1. CuNiF4 (I41md), element: Cu: r²SCAN+U+V average linear-response Hubbard U (r2SCAN) 6.35 eV, mean extended Hubbard parameter V for metal–ligand pairs (r2SCAN, linear response) 0.88 eV
2. I2 Mn1 Ni1 (No. 156), element: Mn: r²SCAN+U+V average linear-response Hubbard U (r2SCAN) 3.60 eV, mean extended Hubbard parameter V for metal–ligand pairs (r2SCAN, linear response) -0.01 eV
3. K2NiF5 (P4/mmm), element: Ni: r²SCAN+U+V average linear-response Hubbard U (r2SCAN) 6.21 eV, mean extended Hubbard parameter V for metal–ligand pairs (r2SCAN, linear response) 1.14 eV